Formula, Symmetry, Functional, E_form [eV atom⁻¹]
BaNi, P63/mmc, r2SCAN+rVV10, 0.04
CaFeAl11, C2/m, r2SCAN, -0.12
La6Sn2NF, Fm-3m, r2SCAN+rVV10, -1.39
NpSbTe, No. 129, r2SCAN+rVV10, -1.11